According to DFT-HSE06, a Si dangling bond (backed by three O) near the interface of SiO2 on Si(001) (model 3) (3.6 Å into the amorphous SiO2 from interface 2) (remark: one site in one model; one charge is only metastable; this method missed its lab check) has an optical (vertical) transition level ε_opt(-1→0) above the valence band edge of Si of 0.52 eV, a relaxation energy after the vertical transition from charge -1 to 0 of 1.34 eV and a ΔQ = (Σ m_i ΔR_i²)^½ between charge states 0 and -1 of 2.0 amu^½ Å.